Simulation summary

r²SCAN gives an O atom (bonded to 2 In, 1 Ga and 1 Zn; 2.61 Å from the defect) at an O vacancy with one H 3.5 Å away (charge -1; as H on metal; the missing O was bonded to 3 In and 1 Ga; the metals nearest to the vacant site are In at 1.6 Å, In at 1.8 Å, In at 2.2 Å, Zn at 3.5 Å and Ga at 3.6 Å) in amorphous InGaZnO₄ (remark: not checked against measurements; a learned potential made the glass; metals trap two of the electrons, and in HSE06 such forms are almost never as stable as charge +1; without the cell's charged background, about 0.2 eV higher per unit of positive charge; with the core hole its sign may differ) an O 1s binding energy shift in the initial-state approximation, relative to the O mean in the pristine film of 0.06 eV and a change in the atom's initial-state O 1s binding energy on introducing the defect of 0.01 eV. r²SCAN gives an O atom (bonded to 1 In and 2 Ga; 3.06 Å from the defect) at an O vacancy holding two H (charge +2; as one H on metal and a hydroxyl; the missing O was bonded to 3 Ga; nearest metals Ga at 1.8 Å, Ga at 2.1 Å, Ga at 2.1 Å, Ga at 3.1 Å and Ga at 3.6 Å) in amorphous InGaO_x (In/Ga = 1/5) (remark: not checked against measurements; a learned potential made the glass; without the cell's charged background, about 0.2 eV higher per unit of positive charge; with the core hole its sign may differ) an O 1s binding energy shift in the initial-state approximation, relative to the O mean in the pristine film of 0.12 eV and a change in the atom's initial-state O 1s binding energy on introducing the defect of 0.05 eV.